Simulation summary

[r2SCAN] (110) La4Pt9Ga24 surface in C2/m, no. 12: surface energy σ = 1.24 J/m2
[r2SCAN+rVV10] EuPb2Bi in P4/mmm, no. 123: mean atomic volume = 29.9 Å³/atom
[r2SCAN+rVV10] AgCd3InTeSe4 in Cm, (10-1) surface: surface energy σ = 0.42 J/m2
[r2SCAN+U] Ni(VO)2(PO4)2 in P21/c: rigidity modulus = 61 GPa, elastic modulus (E) = 155 GPa
[r2SCAN] (162) AlSi2C2N surface in Pmn2_1, no. 31 (remark: may be polar): surface energy σ = 2.93 J/m2
[HSE06] Cs4Rb8Cu12SbO4(AsO4)7 in R3m: calculated energy gap = 3.24 eV
[r2SCAN+rVV10] MnSn4O4(PO4)5 in P1, no. 1: formation enthalpy = -2.04 eV/atom
[r2SCAN] Tl2HgCdInTa3O14 in C2/c: r2SCAN electronic dielectric constant = 5.68